Au3Ge [Fm-3m], at 5 GPa by r2SCAN meta-GGA -> electronic DOS in a window of about ±0.2 eV centered on the Fermi energy 0.168 states/eV per atom, average Fermi velocity 12.67 10⁵ m/s
TaNb₂W₄Al [P4/mmm, no. 123], (110) in-plane biaxial strain of +3.6%, no out-of-plane cell relaxation by r2SCAN meta-GGA -> electronic DOS in a window of about ±0.2 eV centered on the Fermi energy 0.847 states/eV per atom, elastic strain energy 62.51 meV per atom, avg. in-plane stress (+ = tension) 15.53 GPa
SbTe3 [R3m] by GGA-PBEsol -> electronic DOS in a window of about ±0.2 eV centered on the Fermi energy 0.638 states/eV per atom
B2 TiPd [Pm3̄m, no. 221] by GGA-PBEsol -> electronic DOS in a window of about ±0.2 eV centered on the Fermi energy 1.536 states/eV per atom, average Fermi velocity 3.614 10⁵ m/s
HfN [F-43m] by DFT-LDA -> electronic DOS in a window of about ±0.2 eV centered on the Fermi energy 0.322 states/eV per atom, average Fermi velocity 7.348 10⁵ m/s
Al2NI [P-6m2] by r2SCAN+rVV10 -> electronic DOS in a window of about ±0.2 eV centered on the Fermi energy 0.155 states/eV per atom
SnCdS₂ [P4/mmm, no. 123] by MS2 -> electronic DOS in a window of about ±0.2 eV centered on the Fermi energy 0.172 states/eV per atom
In₃AlAs₃Bi [R3m, no. 160] by SCAN -> electronic DOS in a window of about ±0.2 eV centered on the Fermi energy 0.082 states/eV per atom
MoGeSi [I4mm, no. 107], uniaxial strain ε = +1.5% along [001] by GGA-PBE -> electronic DOS in a window of about ±0.2 eV centered on the Fermi energy 0.151 states/eV per atom, average Fermi velocity 4.386 10⁵ m/s, elastic strain energy 3.409 meV per atom, σ_uniaxial (tensile > 0) 4.640 GPa
SnO [C2/m, no. 12] by SCAN -> electronic DOS in a window of about ±0.2 eV centered on the Fermi energy 0.168 states/eV per atom
Ca3Hf3Ge2C2 [P-4m2] by WC -> electronic DOS in a window of about ±0.2 eV centered on the Fermi energy 0.493 states/eV per atom
Pt₃PdSi₄ [Pm, no. 6], uniaxial strain ε = +1% along [100] by GGA-PBE -> electronic DOS in a window of about ±0.2 eV centered on the Fermi energy 0.249 states/eV per atom, elastic strain energy 0.844 meV per atom, σ_uniaxial (tensile > 0) 1.828 GPa
Ga3N2As [Imm2] by GGA-PBEsol -> electronic DOS in a window of about ±0.2 eV centered on the Fermi energy 0.055 states/eV per atom, G_VRH 70.25 GPa, polycrystalline Young's modulus (Hill) 177.9 GPa, Poisson's ratio (Voigt–Reuss–Hill average) 0.266, theoretical Vickers hardness (Hv, empirical model) 10.61 GPa, isotropic aggregate VP 6.071 km s⁻¹
VReSe₄ [P6̄m2, no. 187] by PBE+D3(BJ) -> electronic DOS in a window of about ±0.2 eV centered on the Fermi energy 0.775 states/eV per atom, spin polarisation in the vicinity of the Fermi level -3.17 %, highest spin moment of any atom 0.470 Bohr magnetons
Cd₂CrO₄ [I4/mmm, no. 139], 5 GPa by GGA-PBE -> electronic DOS in a window of about ±0.2 eV centered on the Fermi energy 0.320 states/eV per atom, spin polarisation in the vicinity of the Fermi level 86.63 %, highest spin moment of any atom 1.795 Bohr magnetons
Sr₂TiNbO₆ [P4/mmm, no. 123], at the lattice parameters of Sr₂ZrNbO₆ by r2SCAN meta-GGA -> electronic DOS in a window of about ±0.2 eV centered on the Fermi energy 0.231 states/eV per atom
Li₂IrOsO₆ [R3̄, no. 148] by DFT-LDA -> electronic DOS in a window of about ±0.2 eV centered on the Fermi energy 0.426 states/eV per atom
rutile NbO2 [P42/mnm] by GGA-PBE -> electronic DOS in a window of about ±0.2 eV centered on the Fermi energy 0.498 states/eV per atom
Ir₆PtNi [P6̄m2, no. 187] by BLYP -> electronic DOS in a window of about ±0.2 eV centered on the Fermi energy 1.731 states/eV per atom
VMoN₂ [P6₃/mmc, no. 194], (0001) plane strained biaxially by +1.6% by LAK -> electronic DOS in a window of about ±0.2 eV centered on the Fermi energy 0.296 states/eV per atom
MgB₂ [P6/mmm, no. 191], at the lattice parameters of AlB₂ by GGA-PBEsol -> electronic DOS in a window of about ±0.2 eV centered on the Fermi energy 0.218 states/eV per atom, average Fermi velocity 8.822 10⁵ m/s
KScGa8 [C2/m] by GGA-PBEsol (remark: doubtful) -> electronic DOS in a window of about ±0.2 eV centered on the Fermi energy 0.296 states/eV per atom
Ta₂VC₃ [Immm, no. 71], (100) plane strained biaxially by +0.75% by RPBE -> electronic DOS in a window of about ±0.2 eV centered on the Fermi energy 0.419 states/eV per atom
Mo₂Co [I4/mcm, no. 140], at the lattice parameters of Ta₂Co by GGA-PBE -> electronic DOS in a window of about ±0.2 eV centered on the Fermi energy 1.185 states/eV per atom